DFT results

Task: estimate the LAK ΔSCF on r2SCAN geometries result for a Ga atom (with a share of the trapped electrons; neighbours O at 1.85, 1.89 and 2.01 Å; nearest metal Ga at 2.41 Å; 2.44 Å from the defect) at interstitial H (charge -1; as a hydroxyl; nearest metals Ga at 2.4 Å, Ga at 2.5 Å, Ga at 2.6 Å, Ga at 3.1 Å and Ga at 3.2 Å) in amorphous ternary oxide containing gallium and zinc in a mole ratio of 5 to 1 (remark: not checked against measurements; a learned potential made the glass; metals trap two of the electrons; includes a lasting rearrangement of the glass; without the cell's charged background, about 0.2 eV higher per unit of positive charge).
Answer: Ga 2p BE shift vs. mean Ga BE of the defect-free film -0.31 eV

Task: estimate the HSE06 ΔSCF on r2SCAN geometries result for a Ga atom (neighbours O at 1.83, 1.83, 1.84 and 1.85 Å; nearest metal Ga at 3.02 Å) in amorphous ternary oxide containing gallium and zinc in a mole ratio of 1 to 1 (melt-quench model no. 5, without defects) (remark: not checked against measurements; a learned potential made the glass).
Answer: Ga 2p BE shift vs. mean Ga BE of the defect-free film -0.27 eV

Q: What does PBEsol ΔSCF on r2SCAN geometries give for an oxygen interstitial complexed with a hafnium substitutional on gallium in β-gallium(III) oxide (charge -1, on the Ga site with 6 O at 1.94 to 2.07 Å, atom: Ga with 5 O at 1.89 to 1.91 Å, 1.9 Å from the defect) (remark: such values missed their lab check, which had only other elements)?
A: The Ga 2p core-level shift relative to the same site in the perfect crystal is -0.93 eV and the ΔE_B(Ga 2p) relative to the perfect-crystal Ga site average is -0.87 eV.

Q: What does HSE06 ΔSCF on r2SCAN geometries give for a nitrogen substitutional on arsenic complexed with a copper substitutional on gallium in zinc-blende gallium arsenide in F-43m, #216 (charge -2, atom: Ga with 1 N at 1.99 Å and 3 As at 2.52 Å, 2.0 Å from the defect) (remark: such values missed their lab check, which had only other elements; one k-point can split like atoms by about 0.3 eV)?
A: The Ga 2p XPS chemical shift relative to the defect-free host is -0.30 eV.